compound	space group	functional	remark	formation energy per atom [eV/atom]
Li2ScGaTe4	I-4	HSE	doubtful: it includes the strain energy of another functional's geometry	-0.96
hexagonal Nb3Co2Ga3	P-62m	HSE	-	-0.28
MgW4AlC2	P-6m2	r²SCAN	-	0.09
orthorhombic Ga5AsSb4	Imm2	DFT-LDA	doubtful: it includes the strain energy of another functional's geometry	-0.14
hexagonal Ti2HfC	P63/mmc	PET-OMAD-S (machine-learned potential)	-	-0.50
orthorhombic ScGa2AlN4	Pmm2	SevenNet-0 (machine-learned potential)	-	-1.00
triclinic MgBeCu2F8	P-1	SevenNet-l3i5 (machine-learned potential)	-	-2.40
triclinic Al3Ga5Si4O20	P1	GGA-PBEsol	doubtful: the cell isn't fully relaxed	-2.54
NaICl6	R-3	vdW-DF-C09	-	-1.04
trigonal TlCdBiCl6	P312	AM05	doubtful: it includes the strain energy of another functional's geometry	-1.00
monoclinic Ir2SbAsSe2	P21	DFT-LDA	doubtful: it includes the strain energy of another functional's geometry	-0.50
trigonal SnPb2Se3	P-3m1	rMS-RPBEl	doubtful: it includes the strain energy of another functional's geometry	-0.41